DFT results

Within r2SCAN+D4, CuAg2O [#12] (remark: doubtful: it includes the strain energy of another functional's geometry) is found to have an energy of mixing from Ag3O and Cu3O in the P-31m structure of 14.33 meV/atom.